First-principles data

Compound, Symmetry, System, Method, "Shortest V–As bond length, q = -1 [Å]", Vanadium displacement from the lattice site in the -1 charge state [Å]
luzonite Ga₀.₇₅Al₀.₂₅As, P4̄3m, "vanadium at the gallium position, atomically ordered alloy", HSE06, 2.50, 0.15